Simulation summary

[DFT-HSE06] Cd8O2SeS5 [No. 6]: formation energy per atom = -0.8 eV per atom
[PET-OMat-S (machine-learned potential)] Ni2Al [No. 62]: formation energy per atom = -0.5 eV per atom